the fcc Cu Σ13 (431)[-111] symmetric tilt GB with Mn at the boundary (1.02 solute atoms per nm²) was studied in RPBE (remark: the same calculation in r2SCAN missed its lab check), where its most negative segregation energy among the sites, from the most stable site in bulk Cu (negative = attractive) equals -0.27 eV.